DFT results

Calculations on rhombohedral Fe3 Ni3 Pt1 (R3m, No. 160) with DFT-LDA yield a net magnetic moment μ of 1.46 μ_B/atom.
Calculations on rhombohedral I6 Mn1 O18 Tl2 (R-3, No. 148) with r²SCAN yield a net magnetic moment μ of 0.11 μ_B/atom.
With GGA-PBE, we obtain for orthorhombic C1 Cr1 N1 Ti1 (Pmmm, No. 47) (under biaxial strain of +2.4% in the (001) plane) a net magnetic moment μ of 0.00 μ_B/atom.
With GGA-PBEsol, we obtain for tetragonal Fe1 Mn1 Ni5 Pt1 (P4/mmm, No. 123) (under biaxial strain of -2% in the (100) plane) a net magnetic moment μ of 1.20 μ_B/atom.
With AM05, we obtain for Mn2PtPd5 (P4/mmm) (on the lattice of Mn2PtNi5) a net magnetic moment μ of 0.95 μ_B/atom.
Calculations on Co3Au3Sn2 (R3m) with LAK yield a net magnetic moment μ of 0.72 μ_B/atom.
Calculations on monoclinic Cu3 O4 Ti1 (P2/m, No. 10) (P = 1.5 GPa) with LAK yield a net magnetic moment μ of 0.12 μ_B/atom.
With GGA-PBEsol, we obtain for cubic O3 Pb1 Ru1 (Pm-3m, No. 221) a net magnetic moment μ of 0.24 μ_B/atom.
With HSE, we obtain for rhombohedral Ge1 Mn1 O3 (R-3, No. 148) a net magnetic moment μ of 0.60 μ_B/atom.
Calculations on monoclinic Mn1 Ni1 P2 S6 (C2, No. 5) (under biaxial strain of +2.4% in the (001) plane) with GGA-PBE yield a net magnetic moment μ of 0.30 μ_B/atom.
Calculations on cubic Ge1 Mn3 (Pm-3n, No. 223) (under uniaxial strain of -2% in the [001] direction) with GGA-PBEsol yield a net magnetic moment μ of 0.55 μ_B/atom. When unstrained Ge1 Mn3 (D0_22, I4/mmm) is measured, the saturation moment per atom is 0.23 μB (298 K, composition Mn3.4Ge).
With rVV10, we obtain for TiCrO2Br2 (Pmm2) a net magnetic moment μ of 0.67 μ_B/atom.
With GGA-PBE, we obtain for HfMn6Si6 (P6/mmm) a net magnetic moment μ of 0.79 μ_B/atom.
With r2SCAN+rVV10, we obtain for rhombohedral Co6 Cu1 (R-3m, No. 166) (under biaxial strain of +2% in the (0001) plane) a net magnetic moment μ of 1.55 μ_B/atom.
Calculations on orthorhombic Ba1 Cr2 Hf1 O7 (Imma, No. 74) with r²SCAN yield a net magnetic moment μ of 0.36 μ_B/atom.
With r²SCAN, we obtain for tetragonal Ba2 Fe1 Nb1 O6 (I4/mmm, No. 139) a net magnetic moment μ of 0.50 μ_B/atom.
With GGA-PBEsol, we obtain for tetragonal Nb1 O4 Ti1 (P4/mmm, No. 123) a net magnetic moment μ of 0.16 μ_B/atom.
Calculations on monoclinic As4 Eu1 Na5 Nb1 (Cc, No. 9) with PBE+U yield a net magnetic moment μ of 0.00 μ_B/atom.
With GGA-PBE, we obtain for an ultrathin sheet of S1 Se1 V1 a net magnetic moment μ of 0.30 μ_B/atom.
With PBE+U, we obtain for orthorhombic Cu1 Li4 Ni1 O4 (Aea2, No. 41) a net magnetic moment μ of 0.30 μ_B/atom.
With PBE+U, we obtain for tetragonal Eu2 Pd2 Sn1 (P4/mbm, No. 127) a net magnetic moment μ of 2.85 μ_B/atom.
Calculations on cubic Fe2 Mn1 Si1 (Fm-3m, No. 225) (under uniaxial strain of -1.2% in the [111] direction) with GGA-PBEsol yield a net magnetic moment μ of 0.75 μ_B/atom. Measurements on unstrained Fe2 Mn1 Si1 (L2_1, Fm-3m) find a saturation moment per atom of 0.583 μB.
Calculations on tetragonal ordered Sr0.5Ca0.5RuO3 (I-42m, No. 121) (+3% strain along the [100] axis, no transverse cell relaxation) with GGA-PBE yield a net magnetic moment μ of 0.39 μ_B/atom.
With DFT-LDA, we obtain for MnFe2Pt4Pd5 (Pmmm) (on the lattice of MnFe2Pt4Ni5) a net magnetic moment μ of 0.97 μ_B/atom.